According to HSE06 on r2SCAN geometries, an O atom (bonded to 1 In and 2 Zn; 3.56 Å from the defect) at interstitial H (charge -1; as a hydroxyl; nearest metals Ga at 2.5 Å, Ga at 2.7 Å, In at 2.7 Å, Ga at 3.3 Å and Zn at 3.3 Å) in low-density a-InGaZnO₄ model with ρ = 5.24 g·cm⁻³ (remark: such values missed their lab check; a learned potential made the glass; metals trap two of the electrons, and in HSE06 such forms are almost never as stable as charge +1; includes a lasting rearrangement of the glass) has a NQCC C_Q for ¹⁷O of 4.11 MHz.